We ran r2SCAN meta-GGA on Ca2Pd3In [R-3m] and found that its density of states at the Fermi energy is 0.45 per eV per atom.

When SrCa₃Au₄ [No. 123] is calculated with r2SCAN meta-GGA, the density of states at the Fermi energy is 0.67 per eV per atom.

We ran r2SCAN meta-GGA on La8RuIn2 [C2/m] and found that its density of states at the Fermi energy is 0.89 per eV per atom.

When ScCo₅ [No. 216] is calculated with r2SCAN meta-GGA, the density of states at the Fermi energy is 0.87 per eV per atom.

When Co₅Ni₆Pd [No. 65] is calculated with r2SCAN meta-GGA, the density of states at the Fermi energy is 0.72 per eV per atom.

We ran r2SCAN meta-GGA on ScFeZn₄ [No. 216] and found that its density of states at the Fermi energy is 0.42 per eV per atom.

When MgAuIn [No. 189] is calculated with r2SCAN meta-GGA, the density of states at the Fermi energy is 0.37 per eV per atom.

We ran r2SCAN meta-GGA on RhPtSb [No. 216] and found that its density of states at the Fermi energy is 0.83 per eV per atom.